r²SCAN run on single hydrogen atom at an oxygen vacancy site in amorphous In-Sn-Zn oxide, cation ratio In:Sn:Zn = 1:1:1, charge state q = 0, H with one Zn neighbor at 1.95 Å, Sn neighbors at 1.96 and 2.09 Å and the closest O 2.49 Å away (remark: a learned potential made the glass) finished: net Bader charge of H = -0.50 e